DFT results

Formula, Symmetry, System, Method, Remark, Result
PuI3 (plutonium(III) iodide), Cmcm, "two-dimensional (2D) nanosheet, 1L", LDA+U+SOC, "doubtful: differences from other cells or methods may come from unequal k-meshes, smearings or other settings", maximum local spin moment 4.741 μB; max. abs. orbital moment on a single atom 1.726 μB
scheelite SrWO4, I41/a, "Lu substituting for Sr, 25% Lu", r2SCAN+rVV10, "doubtful: differences from other cells or methods may come from unequal k-meshes, smearings or other settings", maximum local spin moment 0.370 μB
RaCuB2O5, C2, "neutral Cu interstitial, 27-atom cell", PBEsol+SOC, -, maximum local spin moment 0.548 μB; max. abs. orbital moment on a single atom 0.040 μB
MnTiF6 (manganese fluorotitanate), Fm-3m, -, r2SCAN+rVV10, -, maximum local spin moment 4.391 μB
SnGeSe2, -, "neutral Ge vacancy (site 1 of 2) in a sheet, 32-atom cell", HISS, -, maximum local spin moment 0.355 μB
MnC2O6, R-3, -, PBEsol+SOC, -, maximum local spin moment 2.750 μB; max. abs. orbital moment on a single atom 0.018 μB
WVO5, P4/n, -, PBEsol, -, maximum local spin moment 0.863 μB
VAgK2Cl6(10-10), P-3m1, 11.9 Å thick film, HSE06, -, maximum local spin moment 1.843 μB
MoTi2CrN4(11-20), P3m1, 5.6 Å thick film, HISS, -, maximum local spin moment 2.661 μB
Rb2MnBr4, I4/mmm, -, SOGGA11, -, maximum local spin moment 4.426 μB
CrCsSe2, R-3m, -, r2SCAN, -, maximum local spin moment 3.163 μB
double perovskite CoCa2TeO6(010), -, 5.6 Å thick film, WC, -, maximum local spin moment 2.417 μB
MnPd14Ag, P4/mmm, "neutral B interstitial, 32-atom cell", HSE06, -, maximum local spin moment 4.446 μB
Ag2PbMnCl6, R-3, "(11-20) surface, 13.3 Å film", r2SCAN+rVV10, doubtful: the result may have an error that comes from the set-up or the analysis, maximum local spin moment 4.559 μB
MoVSe3Te, P3m1, -, HSEsol, -, maximum local spin moment 1.325 μB
LiHFeAsO5, P-1, -, TASK, not the ground state, maximum local spin moment 4.325 μB
AgFeO2 (silver iron oxide), C2/c, -, HISS, "doubtful: the run may have ended in a false, metastable or unconverged electronic or spin state", maximum local spin moment 0.949 μB
TiNaCs2F6(110), Fm-3m, 12.3 Å thick film, r2SCAN, -, maximum local spin moment 0.770 μB
β-NiB4O7, -, -, BEEF-vdW, -, maximum local spin moment 1.627 μB
NiY2F8, C2/m, -, PBEsol+U, -, maximum local spin moment 1.771 μB
ReCr2O6, P42/mnm, "(100) surface, 9.0 Å film", TASK, -, maximum local spin moment 3.092 μB
MgVO3, Cmcm, -, LDA, -, maximum local spin moment 0.968 μB
β-CuCNS, R3m, "Hf dopant on a Cu site, on 1 of 8 sublattice sites", PBEsol, doubtful: two programs disagree under PBEsol, maximum local spin moment 0.996 μB
FeCaBaN2, C2/m, -, HSE06, not the ground state, maximum local spin moment 2.543 μB